- W2Si [Fddd], (010) surface, 6.3 Å film: HISS (remark: doubtful: it includes the strain energy of another functional's geometry) E_surf 3.03 J m⁻²
- CoPt2Ni [#139], (100)-oriented surface, 7.5 Å thick: r2SCAN+rVV10 (remark: doubtful: it includes the strain energy of another functional's geometry) E_surf 2.59 J m⁻²
- La3RhAl3Sn2 [#189], (10-10)-oriented surface, 6.4 Å thick: r2SCAN+SOC (remark: doubtful: it includes the strain energy of another functional's geometry) E_surf 0.88 J m⁻²
- Sc2MoGa5 [I4mm], (100) surface, 15.3 Å film: vdW-DF-C09 (remark: doubtful: it includes the strain energy of another functional's geometry) E_surf 1.62 J m⁻²